Calculated properties

formula; case; theory; remark; ΔE_seg for the lowest-energy segregation site, bulk Mo interstitial reference (negative = attractive) [eV]
C at the Σ3 (112)[1-10] symmetric tilt grain boundary of bcc Mo; Γ = 1/0.73 atoms/nm²; r2SCAN; this method missed its lab check; -1.34